With GGA-PBEsol, we obtain for InGaAl3P5 (space group R3m) a volume per atom of 21.3 A^3/atom.
With r²SCAN50, we obtain for ordered Ga0.5Al0.5As0.25Sb0.75 (space group Fmm2) (chemically ordered, Amm2) (remark: doubtful: it includes the strain energy of another functional's geometry) a ΔE relative to the Pmm2 configuration of -4.134 meV/atom.
Calculations on W3Ti2Ta3 (space group Immm) (-0.8% strain applied along the [001] axis) with HSE yield a calculated E_g of 0.00 eV.
With r²SCAN, we obtain for ordered Hg0.2Cd0.8S0.2Se0.8 (space group R3m) (constrained to the HgZn4SSe4 lattice) an electron effective mass m* of 0.09 m₀.
With r²SCAN, we obtain for GaCu2AuSc4 (space group R-3m) an E_f of -0.55 eV per atom.
Calculations on Cr2CuSe4 (space group Fd-3m) (-2.25% strain applied along the [111] axis) with PET-OMat-S (machine-learned potential) yield a strain-induced change in total energy of 2.223 meV/atom and a σ (uniaxial, tension positive) of -1.682 GPa.
With PET-MAD-S 1.6+D3(BJ) (machine-learned potential), we obtain for SnHf4S3Se7 (space group P3m1) (+1.6% strain applied along the [1-100] axis) a volume per atom of 24.7 A^3/atom.
Calculations on YLaO3 (space group R-3) (pressure: 3 GPa) with SCAN yield a calculated E_g (direct) of 4.908 eV.
With r²SCAN, we obtain for RuSe2 (space group P6_3/mmc) a calculated E_g of 0.00 eV. In the lab, RuSe2 (pyrite, Pa-3) shows an optical gap of 1.0 eV (polycrystal).
With HSE12s, we obtain for PdHf (space group Pmma) (constrained to the TiPd lattice) a density of states N(E) averaged over approximately E_F ± 0.4 eV of 0.559 states/eV per atom.
Calculations on Ge4SeTe3 (space group Pm) (+1.6% uniaxial strain along [100], other dimensions held) with r²SCAN+rVV10 yield a direction-averaged hole mass m_h (harmonic mean) of 0.152 m₀, a strain-induced change in total energy of 1.069 meV/atom and a σ (uniaxial, tension positive) of 0.897 GPa.
With GGA-PBEsol, we obtain for TlCuTe2 (space group P-4m2) a bulk elastic modulus of 46 GPa.
With r²SCAN, we obtain for Cu10RuCo (space group Pm) (remark: doubtful) a volume per atom of 11.7 A^3/atom.
With r²SCAN, we obtain for Ga2SrAs2 (space group R-3m) a volume per atom of 24.5 A^3/atom.
With GGA-PBEsol, we obtain for Al3Rh (space group P6_3/mmc) (remark: doubtful: two programs disagree under PBEsol) a 193 nm refractive index of 1.326.
Calculations on NbMn2S4 (space group C2/m) with GGA-PBEsol yield an E_f of -0.81 eV per atom.
Calculations on cubic perovskite CdRbF3 with GGA-PBEsol yield a median optical transition energy of 13.02 eV.
With MACE-MPA-0 (machine-learned potential), we obtain for InCu2AgAu (space group R3m) a stiffness matrix element C44 of 21.08 GPa, a VRH Poisson's ratio of 0.420, a longitudinal wave velocity of the polycrystalline aggregate of 3.084 km s⁻¹, a transverse sound velocity v_t of the polycrystalline aggregate of 1.146 km s⁻¹ and an elastic Debye temperature θ_D of 150.2 K.
With HSE, we obtain for CdK2GeTe4 (space group I-42m) an electron effective mass m* of 0.34 m₀.
Calculations on HgZn2S2Se (space group P3m1) with GGA-PBEsol yield a calculated E_g of 0.00 eV.
Calculations on Pt2HfSe5Te (space group P3m1) (-0.75% equibiaxial strain in (0001)) with MS-B86bl yield a calculated E_g of 0.00 eV.
Calculations on GaMgCo2Ir2Ti2 (space group P-4m2) with GGA-PBEsol yield a volume per atom of 13.4 A^3/atom.
With BEEF-vdW, we obtain for Sn4PbS2Te3 (space group I4/mmm) (remark: doubtful: it includes the strain energy of another functional's geometry) an E_f of -0.32 eV per atom.
With r²SCAN, we obtain for In2RuNiLa (space group P4/nmm) a theoretical density of 8.198 g/cm^3, a ⟨d_NN⟩ of 2.680 Å, an a-axis lattice constant of 4.723 Å, a c-axis length of 9.592 Å and an average distance from the In site to its first coordination shell of 2.617 Å.
With LDA, we obtain for Ti2WNbO8 (space group C222) (remark: doubtful: it includes the strain energy of another functional's geometry) an E_f of -2.93 eV per atom.
With HISS, we obtain for CuPt4CoRu2 (space group P4/mmm) (remark: doubtful) a volume per atom of 14.6 A^3/atom.
With r²SCAN, we obtain for Hf2La2O5Se2 (space group I4/mmm) (+1.5% equibiaxial strain in (001)) a lattice strain perpendicular to the (001) planes of -1.502 %.
With HSE12, we obtain for SbOBr (space group P4/nmm) (+1.5% equibiaxial strain in (001)) a calculated E_g of 2.52 eV.
With HSE, we obtain for BiNiF5 (space group C2/c) (90° spiral spin structure) a magnetic moment of 0.00 Bohr magnetons per atom.
With GGA-PBEsol, we obtain for B5N3As2 (space group Cm) (+2% equibiaxial strain in (001)) a volume per atom of 8.9 A^3/atom.
Calculations on VZrHfS6 (space group R3) with r²SCAN+D3(BJ) yield a volume per atom of 20.7 A^3/atom.
With vdW-DF-cx, we obtain for ZrBi (space group P213) (remark: doubtful: it includes the strain energy of another functional's geometry) an E_f of -0.48 eV per atom.